Calculated properties

Hf2TiTe6 in P-3m1, +2% biaxial strain in the (0001) plane, other dimensions held / r2SCAN+D3(BJ)-ATM / density of electronic states g(E) within roughly 0.2 eV on either side of the Fermi level 0.257 states/eV per atom / mean in-plane normal stress in the tension-positive convention 1.811 GPa
orthorhombic Mo3Ti3Si4 in Amm2, No. 38 / optB86b-vdW / density of electronic states g(E) within roughly 0.2 eV on either side of the Fermi level 0.740 states/eV per atom
tetragonal Cu3AuMg4 in P4/mmm, No. 123 / MS0 / density of electronic states g(E) within roughly 0.2 eV on either side of the Fermi level 0.283 states/eV per atom
TaSn2S2Se4 in P3m1 / rVV10 / density of electronic states g(E) within roughly 0.2 eV on either side of the Fermi level 0.320 states/eV per atom / Hill shear modulus 20.09 GPa / VRH Young's modulus 51.11 GPa / second-order elastic constant C11 109.6 GPa / second-order elastic constant C12 32.69 GPa / second-order elastic constant C13 15.34 GPa
tetragonal RhPdCaGe2 in I-4m2, No. 119 / LDA (VWN) / density of electronic states g(E) within roughly 0.2 eV on either side of the Fermi level 0.575 states/eV per atom
orthorhombic Sc4NS3 in Cmmm, No. 65 / optB88-vdW / density of electronic states g(E) within roughly 0.2 eV on either side of the Fermi level 0.389 states/eV per atom
tetragonal CuRuNb in I4mm, No. 107 / optB88-vdW / density of electronic states g(E) within roughly 0.2 eV on either side of the Fermi level 0.752 states/eV per atom / Fermi velocity averaged over the Fermi surface 2.119 10⁵ m/s
tetragonal TiVSi in P4/nmm, No. 129 / SCAN / density of electronic states g(E) within roughly 0.2 eV on either side of the Fermi level 0.724 states/eV per atom
orthorhombic Pd2Mo in Immm, No. 71 / DFT (LDA) / density of electronic states g(E) within roughly 0.2 eV on either side of the Fermi level 0.666 states/eV per atom / Fermi velocity averaged over the Fermi surface 4.688 10⁵ m/s
Fr2WOCl5 in I4mm, at 2 GPa / DFT (r2SCAN) / density of electronic states g(E) within roughly 0.2 eV on either side of the Fermi level 0.449 states/eV per atom
tetragonal Sc2PN in P4/mmm, No. 123, 4.5 GPa / MS-PBEl / density of electronic states g(E) within roughly 0.2 eV on either side of the Fermi level 0.063 states/eV per atom
monoclinic PbH4 in C2/c, No. 15, 8 GPa / rMGGAC / density of electronic states g(E) within roughly 0.2 eV on either side of the Fermi level 0.063 states/eV per atom
tetragonal Pd2Zr in I4/mmm, No. 139 / WC / density of electronic states g(E) within roughly 0.2 eV on either side of the Fermi level 0.606 states/eV per atom / Fermi velocity averaged over the Fermi surface 3.818 10⁵ m/s
InSbNAs in R3m / vdW-DF-C09 / density of electronic states g(E) within roughly 0.2 eV on either side of the Fermi level 0.389 states/eV per atom
IrAgCu2 in P4/mmm, at 10 GPa / HISS / density of electronic states g(E) within roughly 0.2 eV on either side of the Fermi level 0.533 states/eV per atom / Fermi velocity averaged over the Fermi surface 5.568 10⁵ m/s
tetragonal ordered Mg0.5Cd0.5Pt in I4/mmm, No. 139 / hybrid DFT (HSE06) / density of electronic states g(E) within roughly 0.2 eV on either side of the Fermi level 0.198 states/eV per atom / Fermi velocity averaged over the Fermi surface 12.48 10⁵ m/s / Hill shear modulus 60.62 GPa / VRH Young's modulus 159.5 GPa / second-order elastic constant C11 204.0 GPa / second-order elastic constant C12 100.9 GPa